First-principles data

Within HSE, UAu2 (space group Cmmm) (+3% biaxial strain in the (001) plane) is found to have a net magnetization of 0.00 μB/atom.

FeHgO (space group C2/m) (spins ferromagnetic) was studied in HSE, where its net magnetization equals 1.27 μB/atom.

Co₂Cu₇Sn₃ (space group P3m1) was studied in TM, where its net magnetization equals 0.15 μB/atom.

PtPd₂Ni₄ (space group R3m) (spins antiparallel between neighbouring (112̄0) planes) was studied in GGA-PBEsol, where its net magnetization equals 0.00 μB/atom.

MnIrO₄ (space group P2/m) (under biaxial strain of +1% in the (100) plane) was studied in r2SCAN+rVV10 (remark: doubtful), where its net magnetization equals 0.33 μB/atom.

Within r²SCAN, Ti2MnRu3 (space group P4/mmm) (on the lattice of V2MnRu3) is found to have a net magnetization of 0.59 μB/atom.

Within DFT-LDA, Co₄CuRuAl₂ (space group Cmmm) is found to have a net magnetization of 0.32 μB/atom.

Within r²SCAN, Sr2NiTeO6 (space group I4/m) (remark: not the ground state) is found to have a net magnetization of 0.20 μB/atom.

Within r²SCAN, Ti₂VTe₄ (space group P1̄) (under biaxial strain of +0.8% in the (001) plane) is found to have a net magnetization of 0.29 μB/atom.

Mn₂FePt₂CoAl₂ (space group P4̄m2) was studied in r²SCAN (remark: doubtful: the run may have ended in a false, metastable or unconverged electronic or spin state), where its net magnetization equals 1.42 μB/atom.

TiPt6Ge6 (space group P6/mmm) was studied in WC, where its net magnetization equals 0.08 μB/atom.

Within HSE06+D3, C₄H₁₂CuN₂O₄ (space group P2₁/c) (under 2 GPa) is found to have a net magnetization of 0.04 μB/atom.

Within N12-SX, Sn2MnTe4 (space group C2/m) (spins parallel) is found to have a net magnetization of 0.50 μB/atom.

Within GAM, Cu₂FeGeSe₄ (space group Pmn2₁) (remark: not the ground state) is found to have a net magnetization of 0.50 μB/atom.

Within SCAN, AlB2-type MnB₂ (space group P6/mmm) (remark: not the ground state) is found to have a net magnetization of 0.92 μB/atom. When MnB2 (P6/mmm) is measured, the saturation moment per atom is 0.0633 μB (AlB2 type).

Within GGA-PBEsol, MgMnSn2O6 (space group R3) is found to have a net magnetization of 0.50 μB/atom.

RbEuSe₂ (space group R3̄m) was studied in PBEsol+SOC, where its net magnetization equals 1.50 μB/atom.

Within optPBE-vdW, CoRhCl₆ (space group R3̄) is found to have a net magnetization of 0.47 μB/atom.

Cr₄Co₂CAs (space group P3̄m1) (using the Cr₄Zn₂CAs cell parameters) was studied in r²SCAN, where its net magnetization equals 1.58 μB/atom.

Within HSE, MgVF₅ (space group C2/c) is found to have a net magnetization of 0.29 μB/atom.

Within GGA-PBEsol, Pt₄NiAl₂Co₃ (space group Amm2) is found to have a net magnetization of 0.55 μB/atom.

Within r²SCAN, Ti₂Co (space group I4/mmm) (uniaxial strain ε = -1.2% along [110]) is found to have a net magnetization of 0.19 μB/atom.

Within GGA-PBEsol, A15 Fe (space group Pm-3n) is found to have a net magnetization of 2.04 μB/atom. When Fe (cubic) is measured, the saturation moment per atom is 2.22 μB (low temperature).

Ir₇Co (space group Fm3̄m) was studied in WC, where its net magnetization equals 0.00 μB/atom.

Within r2SCAN+rVV10, HfNbVTe6 (space group P3m1) is found to have a net magnetization of 0.20 μB/atom.

Within DFT-LDA, Cr₁₁Si₅ (space group Pm3̄m) is found to have a net magnetization of 0.34 μB/atom.

LaCoPtSi₂ (space group P4/nmm) was studied in DFT-LDA, where its net magnetization equals 0.09 μB/atom.

ScMnC2 (space group P4/nmm) was studied in WC, where its net magnetization equals 0.27 μB/atom.

Within revTPSS, BaIrPbO₆ (space group P312) is found to have a net magnetization of 0.31 μB/atom.

MnTiSb₂ (space group P3̄m1) (using the MnHfSb₂ cell parameters) was studied in TASK, where its net magnetization equals 1.25 μB/atom.

Within r²SCAN, TiFe₅B₂ (space group Immm) (using the HfFe₅B₂ cell parameters) (remark: doubtful) is found to have a net magnetization of 1.36 μB/atom.

Within r²SCAN, A-Gd₂O₃ (under biaxial strain of +1.5% in the (101̄0) plane) is found to have a net magnetization of 2.80 μB/atom.